r²SCAN predicts that Cd substituting for Ag in Ag2SnSSe2 (space group Cm) (1 in 12) has a lattice constant a of 7.348 Å, a lattice constant b of 12.59 Å, a lattice constant c of 6.960 Å, a mean distance from the doped site to its 4 nearest neighbours of 2.649 Å and a change in volume per atom of 0.842 %. r²SCAN predicts that P substituting for N in LaHfNO2 (space group I212121) (1 in 6) has a lattice constant a of 5.936 Å, a lattice constant b of 6.006 Å, a lattice constant c of 8.119 Å, a mean distance from the doped site to its 2 nearest neighbours of 2.469 Å and a change in volume per atom of 3.917 %. r²SCAN predicts that SrAg2BiF8 (space group P-1) has a lattice constant a of 4.065 Å, a lattice constant b of 5.607 Å and a lattice constant c of 7.998 Å. r²SCAN gives TiMoC2 (space group R-3m) a lattice constant a of 3.056 Å and a lattice constant c of 15.14 Å. PBEsol gives a (110)-oriented film of AgNbZr2 (≈7-Å-thick layer) a lattice constant a of 4.819 Å, a lattice constant b of 6.739 Å, a mean distance to the nearest neighbour of 2.850 Å and a height between the outermost atoms of 4.768 Å. r²SCAN predicts that Mo-site vanadium (site 2 of 3) in Mo5Ti2 (space group R-3m) (on 1 of 20 sublattice sites) has a lattice constant a of 4.435 Å, a lattice constant c of 19.17 Å, a mean distance from the doped site to its 14 nearest neighbours of 2.897 Å and a change in volume per atom of -0.418 %. r²SCAN predicts that Sc substituting for Zr (site 1 of 2) in ZrCuGa (space group P-6m2) (1 in 12) has a lattice constant a of 4.155 Å, a lattice constant c of 6.625 Å, a mean distance from the doped site to its 14 nearest neighbours of 2.940 Å and a change in volume per atom of 0.005 %. r²SCAN predicts that BiInO3 (space group R3c) has a lattice constant a of 5.864 Å, a lattice constant c of 14.61 Å, a density of 8.512 g/cm³, a mean distance to the nearest neighbour of 2.159 Å and a mean distance from Bi to its 6 nearest neighbours of 2.404 Å.